DFT results

- the gas-phase reaction ZnH(NH2) → ZnH + NH2: PBE0-D3(BJ) Zn-N distance to the leaving ligand in the reactant 1.805 Å, total Wiberg-Mayer bond order to the leaving ligand 0.48, relaxed force constant of the bond that breaks 298 N/m, Bader charge on the leaving ligand in the reactant -0.55 e, electronic dissociation energy to unrelaxed fragments 364 kJ/mol